compound & case & method & remark & magnitude of the change on doping in the vacuum-level step [eV] \\
\hline
a free-standing (-111) film of 6 cation layers cut from monoclinic (P21/c) HfO2 & with 2 H2O taken up on each face, doped with 1 Al for Hf and 1 interstitial H per 44 Å² cell, dopants in the middle layers & LDA on r2SCAN+rVV10 geometries & not checked against measurements; sensitive to the arrangement of H & 0.22 \\